* Ni2PdCuN (P4/mmm): r²SCAN net moment 0.20 μB per atom
* tetragonal Cu5Ni4 (#139): r²SCAN net moment 0.19 μB per atom
* LiPaU2S4 (P2/m): r²SCAN net moment 0.00 μB per atom
* orthorhombic NbNiTi (#70): r²SCAN net moment 0.07 μB per atom
* triclinic CuC3N2H4Cl3 (#2): r²SCAN+rVV10 net moment 0.00 μB per atom
* monoclinic La2MgMnO8Sr2 (#12): r²SCAN+U net moment 0.00 μB per atom
* orthorhombic CrIrO8Sc2 (#65): r²SCAN net moment 0.00 μB per atom
* rhombohedral F6GaPu (#166): r²SCAN net moment 0.62 μB per atom
* tetragonal Ga3Pt12W (#123): r²SCAN net moment 0.01 μB per atom
* monoclinic MnO12P3TiZn (#9): r²SCAN+U net moment 0.22 μB per atom
* ScHf4Fe5 (P4/mmm): r²SCAN net moment 0.00 μB per atom
* trigonal Fe8HfW3 (#156): r²SCAN net moment 1.64 μB per atom